First-principles data

vertical WSTe/PtSTe heterostructure of monolayers / r2SCAN+rVV10 / adhesion energy 16.26 meV/Å² / vertical distance between the layers 3.997 angstrom / interface dipole energy -0.115 eV
InP(110)–In interface / DFT-r2SCAN / interface energy per unit area 0.41 J/m^2
ZnSiAs<sub>2</sub>(110) on an AlSb(110) substrate / r2SCAN+rVV10 / W<sub>sep</sub> 0.85 J/m^2 / shortest film–substrate distance 2.42 angstrom / interface dipole potential 0.22 eV
CaSO<sub>4</sub>(010) on a CsPbF<sub>3</sub>(100) substrate / r2SCAN+rVV10 / W<sub>sep</sub> 0.50 J/m^2 / shortest film–substrate distance 2.20 angstrom / interface dipole potential 1.39 eV
La<sub>2</sub>SiO<sub>5</sub>(010) on a body-centered cubic W(100) substrate / r2SCAN+rVV10 (remark: this method missed its lab check) / ion-clamped dielectric constant of the film perpendicular to its plane 3.66
RhTe(10-10) on a Rb<sub>2</sub>S<sub>5</sub>(001) substrate / r2SCAN+rVV10 (remark: this method failed a lab check: work of separation) / W<sub>sep</sub> 0.29 J/m^2
Sc on O-terminated diamond(001) / DFT-r2SCAN / interface energy per unit area -7.21 J/m^2
BeTe(110)–NbNi<sub>3</sub> interface / DFT-r2SCAN / interface energy per unit area 1.33 J/m^2